{"formula": "SrGa2O4", "sg": "R-3m", "xc": "HSE06", "heat of formation [eV per atom]": -2.1}